formula	symmetry	case	observed	theory	ρ(300 K) [μΩ-cm]
HfZr2C2N	P3m1, No. 156	-	-	DFT-PBEsol	11.2
W2RhAl5	P4/mmm, No. 123	-	-	DFT-PBEsol	60.8
purple plague (AuAl2)	Fm-3m	at 7.5 GPa	AuAl2 (face-centred cubic, Fm-3m) at ambient pressure: resistivity 7.9 μΩ cm	DFT-PBEsol	5.3
CuNiAl3	P3m1, No. 156	-	-	DFT-PBEsol	4.9